Within r2SCAN+rVV10, Cs2RbAgCl4 [Cmcm] is found to have a number of 3p electrons per chlorine atom in filled states of 5.8 and a DOS-weighted average of E − E_VBM over occupied Cl 3p states of -1.32 eV.
Within r²SCAN, Am2PN4 [Pnma] is found to have a number of 2p electrons per nitrogen atom in filled states of 4.0 and a centre of gravity of the occupied N 2p states with respect to the Fermi energy of -3.39 eV.
Fe(BF4)F [C2/c] was studied in r2SCAN+U, where its number of 3d electrons per iron atom in filled states equals 6.1, its DOS-weighted average of E − E_VBM over occupied Fe 3d states equals -3.04 eV, its number of 2p electrons per boron atom in filled states equals 0.8, its DOS-weighted average of E − E_VBM over occupied B 2p states equals -8.21 eV, its number of 2p electrons per fluorine atom in filled states equals 5.6 and its DOS-weighted average of E − E_VBM over occupied F 2p states equals -5.66 eV.
Y2MoTe3O12 [Pnma] was studied in r2SCAN+rVV10, where its number of 5p electrons per tellurium atom in filled states equals 1.9, its DOS-weighted average of E − E_VBM over occupied Te 5p states equals -4.21 eV, its number of 2p electrons per oxygen atom in filled states equals 4.9 and its DOS-weighted average of E − E_VBM over occupied O 2p states equals -2.65 eV.
Within r²SCAN, TiCrAs2 [P-3m1] is found to have a number of 3d electrons per titanium atom in filled states of 2.9, a centre of gravity of the occupied Ti 3d states with respect to the Fermi energy of -2.32 eV, a number of 3d electrons per chromium atom in filled states of 5.0, a centre of gravity of the occupied Cr 3d states with respect to the Fermi energy of -2.47 eV, a number of 4s electrons per arsenic atom in filled states of 1.6 and a centre of gravity of the occupied As 4s states with respect to the Fermi energy of -11.47 eV.
Within r²SCAN, Sc4RhPt2Ag [R-3m] is found to have a number of 3d electrons per scandium atom in filled states of 1.8, a centre of gravity of the occupied Sc 3d states with respect to the Fermi energy of -2.67 eV, a number of 4d electrons per rhodium atom in filled states of 8.4, a centre of gravity of the occupied Rh 4d states with respect to the Fermi energy of -2.78 eV, a number of 5d electrons per platinum atom in filled states of 9.0 and a centre of gravity of the occupied Pt 5d states with respect to the Fermi energy of -3.91 eV.
Sc6Rh5Sn [Immm] was studied in r²SCAN, where its number of 5p electrons per tin atom in filled states equals 3.2 and its centre of gravity of the occupied Sn 5p states with respect to the Fermi energy equals -3.22 eV.
Within r2SCAN+rVV10, Na3N [Pm-3m] is found to have a number of 2p electrons per nitrogen atom in filled states of 4.5 and a centre of gravity of the occupied N 2p states with respect to the Fermi energy of -0.48 eV.
Within r²SCAN, YAg3Ga [Pmmn] is found to have a number of 4p electrons per gallium atom in filled states of 2.7 and a centre of gravity of the occupied Ga 4p states with respect to the Fermi energy of -2.74 eV.
Within r2SCAN+rVV10, Ba2CuP2 [C2/m] is found to have a number of 5p electrons per barium atom in filled states of 6.0, a centre of gravity of the occupied Ba 5p states with respect to the Fermi energy of -13.84 eV, a number of 3d electrons per copper atom in filled states of 9.8, a centre of gravity of the occupied Cu 3d states with respect to the Fermi energy of -3.38 eV, a number of 3p electrons per phosphorus atom in filled states of 4.6 and a centre of gravity of the occupied P 3p states with respect to the Fermi energy of -2.68 eV.
Ba2SnIr3O12 [C2] was studied in r²SCAN, where its number of 5d electrons per iridium atom in filled states equals 6.2, its DOS-weighted average of E − E_VBM over occupied Ir 5d states equals -4.58 eV, its number of 2p electrons per oxygen atom in filled states equals 4.9 and its DOS-weighted average of E − E_VBM over occupied O 2p states equals -3.57 eV.
TaNbMnFe [F-43m] was studied in r²SCAN, where its number of 5d electrons per tantalum atom in filled states equals 4.0, its centre of gravity of the occupied Ta 5d states with respect to the Fermi energy equals -2.74 eV, its number of 4d electrons per niobium atom in filled states equals 4.3, its centre of gravity of the occupied Nb 4d states with respect to the Fermi energy equals -2.81 eV, its number of 3d electrons per manganese atom in filled states equals 6.0 and its centre of gravity of the occupied Mn 3d states with respect to the Fermi energy equals -1.88 eV.
CaB4O7 [Pmn21] was studied in r²SCAN, where its number of 2p electrons per boron atom in filled states equals 1.1, its DOS-weighted average of E − E_VBM over occupied B 2p states equals -5.91 eV, its number of 2p electrons per oxygen atom in filled states equals 4.9 and its DOS-weighted average of E − E_VBM over occupied O 2p states equals -3.45 eV.
Within r²SCAN, NbMo3Mn8 [P3m1] is found to have a number of 4d electrons per niobium atom in filled states of 4.4, a centre of gravity of the occupied Nb 4d states with respect to the Fermi energy of -2.21 eV, a number of 4d electrons per molybdenum atom in filled states of 5.4, a centre of gravity of the occupied Mo 4d states with respect to the Fermi energy of -2.15 eV, a number of 3d electrons per manganese atom in filled states of 5.7 and a centre of gravity of the occupied Mn 3d states with respect to the Fermi energy of -2.95 eV.
Within r²SCAN, Na3AgU2S6 [C2/m] is found to have a number of 4d electrons per silver atom in filled states of 9.9, a centre of gravity of the occupied Ag 4d states with respect to the Fermi energy of -3.84 eV, a number of 6d electrons per uranium atom in filled states of 2.4, a number of 5f electrons per uranium atom in filled states of 2.9, a centre of gravity of the occupied U 5f states with respect to the Fermi energy of -1.21 eV and a number of 3p electrons per sulfur atom in filled states of 4.7.
TlSc3N2 [P63/mmc] was studied in r²SCAN, where its number of 6s electrons per thallium atom in filled states equals 1.4, its centre of gravity of the occupied Tl 6s states with respect to the Fermi energy equals -6.45 eV, its number of 6p electrons per thallium atom in filled states equals 2.3, its centre of gravity of the occupied Tl 6p states with respect to the Fermi energy equals -2.30 eV, its number of 3d electrons per scandium atom in filled states equals 1.6 and its centre of gravity of the occupied Sc 3d states with respect to the Fermi energy equals -2.97 eV.
Zr3RhN [Cmcm] was studied in r²SCAN, where its number of 4d electrons per zirconium atom in filled states equals 2.8, its centre of gravity of the occupied Zr 4d states with respect to the Fermi energy equals -2.30 eV, its number of 4d electrons per rhodium atom in filled states equals 8.3, its centre of gravity of the occupied Rh 4d states with respect to the Fermi energy equals -3.01 eV, its number of 2p electrons per nitrogen atom in filled states equals 4.1 and its centre of gravity of the occupied N 2p states with respect to the Fermi energy equals -4.81 eV.
LaTiO3 [R-3c] was studied in r2SCAN+U, where its number of 2p electrons per oxygen atom in filled states equals 4.9 and its DOS-weighted average of E − E_VBM over occupied O 2p states equals -4.88 eV.
Y5AgGa4 [P4/mmm] was studied in r²SCAN, where its number of 4p electrons per gallium atom in filled states equals 2.2 and its centre of gravity of the occupied Ga 4p states with respect to the Fermi energy equals -2.13 eV.
Within r2SCAN+U, AgFeGe2O6 [C2/c] is found to have a number of 4d electrons per silver atom in filled states of 9.9, a DOS-weighted average of E − E_VBM over occupied Ag 4d states of -0.98 eV, a number of 3d electrons per iron atom in filled states of 5.6, a DOS-weighted average of E − E_VBM over occupied Fe 3d states of -6.24 eV, a number of 4s electrons per germanium atom in filled states of 0.5 and a DOS-weighted average of E − E_VBM over occupied Ge 4s states of -8.27 eV.
Within r²SCAN, MgIn [P4/mmm] is found to have a number of 5s electrons per indium atom in filled states of 1.4, a centre of gravity of the occupied In 5s states with respect to the Fermi energy of -5.44 eV, a number of 5p electrons per indium atom in filled states of 2.8 and a centre of gravity of the occupied In 5p states with respect to the Fermi energy of -3.00 eV.
Zn3Ga7 [C2/m] was studied in r²SCAN, where its number of 3d electrons per zinc atom in filled states equals 9.9, its centre of gravity of the occupied Zn 3d states with respect to the Fermi energy equals -7.79 eV, its number of 4s electrons per gallium atom in filled states equals 1.3, its centre of gravity of the occupied Ga 4s states with respect to the Fermi energy equals -5.81 eV, its number of 4p electrons per gallium atom in filled states equals 2.2 and its centre of gravity of the occupied Ga 4p states with respect to the Fermi energy equals -4.10 eV.
Zr2PtGa3 [Fmmm] was studied in r²SCAN, where its number of 4d electrons per zirconium atom in filled states equals 3.1, its centre of gravity of the occupied Zr 4d states with respect to the Fermi energy equals -2.46 eV, its number of 5d electrons per platinum atom in filled states equals 8.9, its centre of gravity of the occupied Pt 5d states with respect to the Fermi energy equals -3.98 eV, its number of 4s electrons per gallium atom in filled states equals 1.0 and its centre of gravity of the occupied Ga 4s states with respect to the Fermi energy equals -7.52 eV.
Within r²SCAN, ThPa2O7 [R-3m] is found to have a number of 5f electrons per protactinium atom in filled states of 1.4, a DOS-weighted average of E − E_VBM over occupied Pa 5f states of -1.64 eV, a number of 2p electrons per oxygen atom in filled states of 4.6 and a DOS-weighted average of E − E_VBM over occupied O 2p states of -2.09 eV.
TlAg2PO4 [I222] was studied in r²SCAN, where its number of 6s electrons per thallium atom in filled states equals 1.9, its DOS-weighted average of E − E_VBM over occupied Tl 6s states equals -3.92 eV, its number of 6p electrons per thallium atom in filled states equals 0.7, its DOS-weighted average of E − E_VBM over occupied Tl 6p states equals -4.02 eV, its number of 4d electrons per silver atom in filled states equals 9.9 and its DOS-weighted average of E − E_VBM over occupied Ag 4d states equals -2.32 eV.
Within r2SCAN+rVV10, La4SnSbSe2 [P2/m] is found to have a number of 5p electrons per tin atom in filled states of 3.0, a centre of gravity of the occupied Sn 5p states with respect to the Fermi energy of -1.24 eV, a number of 5s electrons per antimony atom in filled states of 1.5, a centre of gravity of the occupied Sb 5s states with respect to the Fermi energy of -9.10 eV, a number of 5p electrons per antimony atom in filled states of 3.7 and a centre of gravity of the occupied Sb 5p states with respect to the Fermi energy of -2.26 eV.
Ge(BF4)2 [C2/m] was studied in r2SCAN+rVV10, where its number of 4s electrons per germanium atom in filled states equals 1.9, its DOS-weighted average of E − E_VBM over occupied Ge 4s states equals -3.58 eV, its number of 4p electrons per germanium atom in filled states equals 0.7, its DOS-weighted average of E − E_VBM over occupied Ge 4p states equals -3.94 eV, its number of 2p electrons per boron atom in filled states equals 0.8 and its DOS-weighted average of E − E_VBM over occupied B 2p states equals -5.03 eV.
Within r²SCAN, Nb2Te3 [P21/m] is found to have a number of 4d electrons per niobium atom in filled states of 4.4, a centre of gravity of the occupied Nb 4d states with respect to the Fermi energy of -2.32 eV, a number of 5s electrons per tellurium atom in filled states of 1.7, a centre of gravity of the occupied Te 5s states with respect to the Fermi energy of -11.69 eV, a number of 5p electrons per tellurium atom in filled states of 4.2 and a centre of gravity of the occupied Te 5p states with respect to the Fermi energy of -3.42 eV.
Within r2SCAN+rVV10, C8H20ClLiO8 [C2/c] is found to have a number of 3p electrons per chlorine atom in filled states of 1.4 and a DOS-weighted average of E − E_VBM over occupied Cl 3p states of -7.58 eV.
Bi2NiO6 [Pnnm] was studied in r2SCAN+U, where its number of 2p electrons per oxygen atom in filled states equals 5.0 and its DOS-weighted average of E − E_VBM over occupied O 2p states equals -2.83 eV.
Within r2SCAN+rVV10, SnGe2Se3 [P21/m] is found to have a number of 5s electrons per tin atom in filled states of 1.7, a DOS-weighted average of E − E_VBM over occupied Sn 5s states of -6.53 eV, a number of 5p electrons per tin atom in filled states of 2.0, a number of 4s electrons per germanium atom in filled states of 1.7, a DOS-weighted average of E − E_VBM over occupied Ge 4s states of -7.60 eV and a number of 4p electrons per germanium atom in filled states of 2.1.
Rb3BaNi2F9 [P-3m1] was studied in r2SCAN+U, where its number of 4p electrons per rubidium atom in filled states equals 6.0, its DOS-weighted average of E − E_VBM over occupied Rb 4p states equals -8.06 eV, its number of 5p electrons per barium atom in filled states equals 5.9, its DOS-weighted average of E − E_VBM over occupied Ba 5p states equals -9.69 eV, its number of 3d electrons per nickel atom in filled states equals 8.1 and its DOS-weighted average of E − E_VBM over occupied Ni 3d states equals -1.36 eV.